DFT results

According to HSE06, Hf4Cu4Ge2Si2BiSb3 (Fmm2) has a computed energy band gap of 0.00 eV. According to HSE06, the Sr₂CN₂F₂(112̄0) surface (P3̄m1) (4.0 Å film) has a computed energy band gap of 4.06 eV. According to BEEF-vdW, the (100) surface of CdZn4SeTe4 (Imm2) (8.6 Å film) has a computed energy band gap of 1.66 eV. According to PBEsol, the Mg₃Ge₂(100) surface (P4₃2₁2) (5.3 Å film) has a computed energy band gap of 0.00 eV. According to TASK, Hf2TiS3Se3 (R3) has a computed energy band gap of 0.85 eV. At the HSE06+D3(BJ) level, TiNb₃S₈ (P3̄m1) shows a computed energy band gap of 0.00 eV. According to r2SCAN, the Lu₂ZrO₅(001) surface (Cmcm) (5.4 Å film) has a computed energy band gap of 3.21 eV. At the r2SCAN0 level, ordered Al₀.₇₅Ga₀.₂₅O (C2) shows a computed energy band gap of 3.99 eV. At the LDA level, ordered Hf₀.₅Zr₀.₂₅Ti₀.₂₅Te₂ (C2/m) shows a computed energy band gap of 0.00 eV. At the EV93 level, HfZrTiS₄Se₂ (Cm) shows a computed energy band gap of 0.45 eV. At the r2SCAN+rVV10+SOC level, RbK₂I₃ (Immm) shows a computed energy band gap of 4.05 eV. At the r2SCAN level, PtPd₈Zn₂ (C2/m) shows a computed energy band gap of 0.00 eV. At the HSE06 level, the RuCoCu₂(110) surface (P4/mmm) (8.8 Å film) shows a computed energy band gap of 0.00 eV. At the HSE12 level, NbW₃C₄ (Fmm2) shows a computed energy band gap of 0.00 eV. At the r2SCAN level, the ScGeO(100) surface (P4/nmm) (5.5 Å film) shows a computed energy band gap of 0.00 eV. According to HISS, ordered Hf₀.₆Ti₀.₄S₂ (C2/m) has a computed energy band gap of 1.61 eV. According to PBEsol, the (001) facet of cobalt(II) tellurite (CoTeO₃) (Pnma) (5.3 Å film) (remark: not the ground state) has a computed energy band gap of 0.00 eV. According to LDA, the Zr₂Ir(101) surface (I4/mcm) (8.5 Å film) has a computed energy band gap of 0.00 eV. As measured, bulk Zr2Ir (I4/mcm) has a band gap of 0 eV (a metal, no gap). At the PBEsol level, ordered SrTe₀.₇₅Se₁.₂₅ (P1) shows a computed energy band gap of 0.16 eV. At the PBEsol level, Hf2Fe3Sn (P63/mmc) shows a computed energy band gap of 0.00 eV. According to HSE06, the YSiO(112̄0) surface (R3̄m) (9.4 Å film) has a computed energy band gap of 0.00 eV. According to HSE06, the TiNiAg(110) surface (I4mm) (8.9 Å film) has a computed energy band gap of 0.00 eV. According to r2SCAN, the MgPd₈(100) surface (I4/mmm) (8.3 Å film) has a computed energy band gap of 0.00 eV. According to HSE06, the ordered GaAs₀.₅Sb₀.₅(100) surface (P2₁) (11.4 Å film) has a computed energy band gap of 0.00 eV. Measurements on bulk GaAs0.5Sb0.5 (alloy, F-43m) find a band gap of 0.81 eV. According to HSE06, a thin film exposing the (101) face of Mg₃RhAg₂ (about 9 Å thick (on the ordered crystal's own axes)) has a computed energy band gap of 0.00 eV. At the PBEsol+DMFT level, the Nb₄N₅(110) surface (I4/m) (4.8 Å film) shows a computed energy band gap of 0.00 eV. At the HSE06 level, the Ta₄W(100) surface (I4/m) (7.3 Å film) shows a computed energy band gap of 0.00 eV. According to HSE06, the Ca₂FeN₂(001) surface (C2/m) (16.9 Å film) (remark: not the ground state; doubtful) has a computed energy band gap of 0.94 eV. According to BLYP, the Nb₂VMo(110) surface (Fm3̄m) (4.5 Å film) has a computed energy band gap of 0.00 eV. According to HSE06, Sc₄IrBi₂ (I4/mcm) has a computed energy band gap of 0.00 eV. According to vdW-DF2, VMo₂O₈ (P3̄m1) has a computed energy band gap of 0.00 eV. At the LDA level, TaMo₂BC (Pmc2₁) shows a computed energy band gap of 0.00 eV.